At the optB86b-vdW level, Ta4CoSi (space group I422, #97) shows a density of states N(E) averaged over approximately E_F ± 0.4 eV of 0.848 states/eV per atom.
According to GGA-PBEsol, Fe substituting for Ir (site 2 of 2) in RuIr3 (space group I4/mmm) (1 in 24) has a density of states N(E) averaged over approximately E_F ± 0.4 eV of 0.895 states/eV per atom, a spin polarization ratio near the Fermi energy of -0.09 % and a maximum local spin moment of 2.173 Bohr magnetons.
According to r2SCAN+rVV10, Sc2GeTe (space group R-3m, #166) has a density of states N(E) averaged over approximately E_F ± 0.4 eV of 0.171 states/eV per atom.
At the HSE06 level, a neutral Ga vacancy in Ba4SrGaAl5 (space group P-6m2) (44-atom cell) shows a density of states N(E) averaged over approximately E_F ± 0.4 eV of 0.477 states/eV per atom.
At the WC level, Hf on the Nb site (Hf_Nb) (8-fold site) in pentaniobium trisilicide (Nb5Si3) (space group P6_3/mcm, #193) (x_Hf = 10%) shows a density of states N(E) averaged over approximately E_F ± 0.4 eV of 0.756 states/eV per atom.
At the vdW-DF level, Sc substituting for Zr in ZrNi2Al5 (space group C2/m) (1 in 4) shows a density of states N(E) averaged over approximately E_F ± 0.4 eV of 0.332 states/eV per atom.
At the HSE06 level, Pd on the Pt site (Pd_Pt) in Nb2Mn3Pt (space group R-3m, #166) (1 out of 4) (remark: doubtful: the cell isn't fully relaxed) shows a density of states N(E) averaged over approximately E_F ± 0.4 eV of 0.554 states/eV per atom.
According to HSE06+D3(BJ), Sb on the S site (Sb_S) (site 7 of 7) in Mo3VS7Te (space group Pm, #6) (1 out of 14) has a density of states N(E) averaged over approximately E_F ± 0.4 eV of 0.202 states/eV per atom.
At the GGA-PBEsol level, Nb substituting for W in ScWF6 (space group Fm-3m) (1 in 4) (remark: doubtful: a missing or small moment may come from starting with too little spin, or none) shows a density of states N(E) averaged over approximately E_F ± 0.4 eV of 0.898 states/eV per atom.
According to GGA-PBEsol, TaCo2Ni (space group P4/mmm, #123) has a density of states N(E) averaged over approximately E_F ± 0.4 eV of 0.712 states/eV per atom, a spin polarization ratio near the Fermi energy of -32.84 % and a maximum local spin moment of 0.394 Bohr magnetons.
According to GGA-PBEsol, Sb on the Cd site (Sb_Cd) in SnCdSe2 (space group P4/mmm, #123) (1 out of 8) has a density of states N(E) averaged over approximately E_F ± 0.4 eV of 0.205 states/eV per atom.
According to HSEsol, Zr3Co2Ga4 (space group P-6) has a density of states N(E) averaged over approximately E_F ± 0.4 eV of 0.360 states/eV per atom.